First-principles data

Crystal  Case  Functional  Remark  Energy of the initial state relative to the neutral dangling bond alone and HCl in the gas [eV]
unsaturated bond on a Si atom bonded to three other Si atoms, close to the interface of SiO2 on Si(001), model 3  0.8 Å into the Si from interface 2, total charge 0, reaction: Si• + HCl → Si-Cl + H  LC-ωPBE  one path at one site in one model; the start was held apart, and is no minimum; the released atom ends up bonded, not free; may include a change elsewhere in the stack; not checked against measurements  1.17